Q: What does r2SCAN give for BaAu2SiS3Se [C2] (C2 order with 50% unlike pairs)?
A: The directionally averaged hole effective mass (harmonic mean) is 0.510 m₀ and the energy per atom referenced to the P1-ordered phase with 50% unlike pairs is -0.676 meV/atom.

Task: estimate the LDA result for Bi2YS4I [C2/m] (remark: doubtful).
Answer: directionally averaged hole effective mass (harmonic mean) 0.421 m₀

Task: estimate the r2SCAN result for tetragonal strontium stannate (-1.2% uniaxial strain along [110]) (remark: doubtful).
Answer: directionally averaged hole effective mass (harmonic mean) 1.492 m₀

Q: What does rev-vdW-DF2 give for HfH₂Se₂ [C2/m]?
A: The directionally averaged hole effective mass (harmonic mean) is 0.263 m₀, the G_VRH is 11.35 GPa, the Young's modulus (Voigt–Reuss–Hill average) is 27.48 GPa and the VRH Poisson's ratio is 0.211.

Q: What does r2SCAN give for SnGe2SiO8 [Cmmm] (-0.8% uniaxial strain along [010])?
A: The directionally averaged hole effective mass (harmonic mean) is 1.397 m₀, the ΔE vs. the undeformed cell is 0.969 meV/atom and the tension-positive uniaxial stress is -3.781 GPa.

Q: What does MVS give for BaCaRuGaO₆ [F4̄3m] (remark: not the ground state; doubtful)?
A: The directionally averaged hole effective mass (harmonic mean) is 1.860 m₀.

Task: estimate the LDA result for As₂SeTe₂ [R3̄m].
Answer: directionally averaged hole effective mass (harmonic mean) 0.257 m₀

Q: What does r2SCAN give for SrAg₂S₂ [P3̄m1]?
A: The directionally averaged hole effective mass (harmonic mean) is 0.439 m₀.

Q: What does rVV10 give for C₃₄H₄₄ [P1̄] (at 1 GPa) (remark: doubtful: the cell isn't fully relaxed)?
A: The directionally averaged hole effective mass (harmonic mean) is 6.283 m₀.

Task: estimate the PBEsol result for La₂S₂HF [P6̄m2] (on the lattice of La2Se2HF).
Answer: directionally averaged hole effective mass (harmonic mean) 1.055 m₀, G_VRH 38.50 GPa, Young's modulus (Voigt–Reuss–Hill average) 96.40 GPa, elastic stiffness coefficient c11 139.1 GPa and elastic stiffness coefficient c12 64.90 GPa

Task: estimate the PBEsol result for CaS2O5 [C2/c] (remark: doubtful).
Answer: directionally averaged hole effective mass (harmonic mean) 5.002 m₀

Q: What does r2SCAN give for HgGa₄As₄S [R3m] (-1.2% biaxial strain in the (10-10) plane)?
A: The directionally averaged hole effective mass (harmonic mean) is 0.127 m₀, the ΔE vs. the undeformed cell is 3.260 meV/atom and the mean in-plane stress σ∥ (positive = tensile) is -1.812 GPa.

Task: estimate the r2SCAN result for Zn₃GeS₄ [Pmm2].
Answer: directionally averaged hole effective mass (harmonic mean) 0.796 m₀

Task: estimate the PBEsol result for SrCaZr₂O₆ [I4̄2m].
Answer: directionally averaged hole effective mass (harmonic mean) 0.957 m₀

Task: estimate the r2SCAN+rVV10 result for Pb₄Sb₆S₁₃ [P1] (at 0.5 GPa).
Answer: directionally averaged hole effective mass (harmonic mean) 1.635 m₀

Task: estimate the SCAN result for Cd₃BeSe₄ [R3m].
Answer: directionally averaged hole effective mass (harmonic mean) 0.286 m₀

Task: estimate the PBEsol result for zinc-blende cadmium sulfide [F4̄3m] (+2.25% shear strain between [110] and [001]).
Answer: directionally averaged hole effective mass (harmonic mean) 0.291 m₀, ΔE vs. the undeformed cell 1.026 meV/atom and shearing stress 0.592 GPa
In experiments on unstrained CdS (wurtzite, P63mc), the hole mass is 0.8 m_e.

Task: estimate the PBEsol result for Ag₂Cu₂TiS₄ [I4̄2m].
Answer: directionally averaged hole effective mass (harmonic mean) 1.042 m₀

Task: estimate the optB86b-vdW result for InScZnO₄ [R3m].
Answer: directionally averaged hole effective mass (harmonic mean) 1.965 m₀

Task: estimate the r2SCAN result for Ag₂CdSiS₃Te [Cm] (+2.4% biaxial strain in the (001) plane).
Answer: directionally averaged hole effective mass (harmonic mean) 0.789 m₀, ΔE vs. the undeformed cell 4.306 meV/atom and mean in-plane stress σ∥ (positive = tensile) 1.201 GPa

Q: What does TASK give for CBr₄N₂S₃ [Pna2₁] (at 1 GPa) (remark: doubtful)?
A: The directionally averaged hole effective mass (harmonic mean) is 2.652 m₀.

Task: estimate the PBEsol result for magnesium orthosilicate (Mg₂SiO₄) [Cmc2₁] (remark: doubtful).
Answer: directionally averaged hole effective mass (harmonic mean) 1.272 m₀

Task: estimate the r2SCAN+rVV10 result for MgSn₃O₄ [I4mm].
Answer: directionally averaged hole effective mass (harmonic mean) 0.918 m₀

Task: estimate the PBEsol result for a two-dimensional structure of tin disulfide (SnS₂).
Answer: directionally averaged hole effective mass (harmonic mean) 0.445 m₀

Task: estimate the r2SCAN+rVV10 result for MgLa₂Te₄ [R3̄m].
Answer: directionally averaged hole effective mass (harmonic mean) 0.788 m₀

Task: estimate the rVV10 result for C₂₀H₂₀S₂ [P1̄] (at 0.5 GPa) (remark: doubtful: it relaxed to a cell whose proportions differ from the given one's by over 8%).
Answer: directionally averaged hole effective mass (harmonic mean) 3.026 m₀

Task: estimate the WC result for Pb₂Zn₃S₂Se₃ [Imm2] (remark: doubtful: the gap is so narrow that the bands may be inverted).
Answer: directionally averaged hole effective mass (harmonic mean) 0.426 m₀

Task: estimate the r2SCAN result for CdInGaGeN4 [I-4] (-3% uniaxial strain along [100], other dimensions held).
Answer: directionally averaged hole effective mass (harmonic mean) 0.308 m₀, ΔE vs. the undeformed cell 9.484 meV/atom and tension-positive uniaxial stress -7.400 GPa

Task: estimate the LMBJ result for AgCd₂InS₄ [I4̄2m].
Answer: directionally averaged hole effective mass (harmonic mean) 0.763 m₀

Q: What does r2SCAN+D3(BJ) give for C₁₄H₁₂O₈S₄ [P1̄] (+3.6% uniaxial strain along [100], other dimensions held) (remark: doubtful)?
A: The directionally averaged hole effective mass (harmonic mean) is 2.341 m₀.

Task: estimate the PBEsol result for 1:2 ordered perovskite barium magnesium tantalate (at 6 GPa) (remark: doubtful).
Answer: directionally averaged hole effective mass (harmonic mean) 1.227 m₀

Q: What does PBEsol give for Cs3SO4Br [P-43m] (remark: doubtful)?
A: The directionally averaged hole effective mass (harmonic mean) is 6.294 m₀.